Computed values

A nearest-neighbor Al_Zn–V_O pair in indium gallium zinc oxide (space group P2/m, #10) (cation-ordered structure, O site coordinated by 3 In + 1 Zn, average distance 2.12 Å, total magnetic moment 1 μB for q = +2 and 0 μB for q = +1, metastable configuration for q = +1) was studied in HISS (remark: one charge is never the lowest (negative U); the pair isn't bound at some charges; this method missed its lab check), where its transition level above valence band (+2/+1) equals 3.14 eV and its transition level below conduction band (+2/+1) equals 0.90 eV.
As on N's site in beta-Si3N4 (space group P63/m) (on the N site with 3 Si neighbours at a mean 1.74 Å, net spin 1 μB at charge +1 and 0 μB at charge 0, in a metastable form at charge +1) was studied in r²SCAN (remark: one charge is never the lowest (negative U); this method missed its lab check), where its transition level above valence band (+1/0) equals 0.32 eV and its transition level below conduction band (+1/0) equals 4.67 eV.
Within r2SCAN with HSE06 band edges, the Oᵢ defect in alpha-aluminium trifluoride (remark: a lower state may be missing; the host's gap may be too narrow) is found to have a transition level above valence band (+1/0) of 1.97 eV, a transition level below conduction band (+1/0) of 8.55 eV, a transition level above valence band (0/-1) of 6.03 eV and a transition level below conduction band (0/-1) of 4.49 eV.
Within G0W0 from r2SCAN + r2SCAN relaxation energies, W on Pb's site in tetragonal PbTiO3 (space group P4mm) (remark: spin-orbit coupling matters here, and is left out; less sure for a partly filled d or f shell; the host's gap is unsure; not converged with the cell's size; not checked against measurements) is found to have a transition level above valence band (+4/+3) of 1.26 eV.